* orthorhombic Y2Ni2Sn intermetallic (Immm), (010) surface plane, thickness t = 8.3 Å: r2SCAN+rVV10 work function φ 4.0 eV
* ScPt3Al2 (P63/mmc), (10-10) surface, 7.4 Å film: DFT-PBEsol work function φ 4.6 eV